Calculated properties

formula; system; method; remark; result
Ni + W system (two neutral atoms in free space); lowest electronic state found; scalar-relativistic r2SCAN; -; "highest occupied orbital energy (0.35 Å apart) -5.72 eV; highest occupied orbital energy (0.4 Å apart) -6.48 eV; highest occupied orbital energy (0.45 Å apart) -5.36 eV; highest occupied orbital energy (0.5 Å apart) -4.93 eV; highest occupied orbital energy (0.6 Å apart) -4.45 eV; highest occupied orbital energy (0.7 Å apart) -5.08 eV"
F-covered amorphous HfO2 (6.7 F atoms/nm²); reaction Hf* + 4 F* + 2 PMe3(g) → Hf vacancy + HfF4(PMe3)2(g) at a top Hf atom (originally bonded to 5 F and 1 O), 1.19 nm² cell; HSE06-D3(BJ)//r2SCAN+rVV10; "not checked against measurements; one patch of a glass that a learned potential made; the surface is metastable, as it has a lower form"; overall reaction energy per atom removed 2.25 eV